HSE06@PBE run on monoclinic ordered Sn0.25Ge0.25Si0.5O2 (P2/m), +1.5% equibiaxial strain in (001) finished: calculated smallest direct gap = 4.178 eV